Computed values

Q: What does MACE-MPA-0 (machine-learned potential) give for rhombohedral Sr2PdZn in R3m, rhombohedral?
A: The lowest optical phonon at the zone centre (negative if imaginary) is 70.45 cm⁻¹.

Q: What does PBEsol give for tetragonal VCuPd2 in I-4m2, tetragonal?
A: The lowest optical phonon at the zone centre (negative if imaginary) is 165.4 cm⁻¹.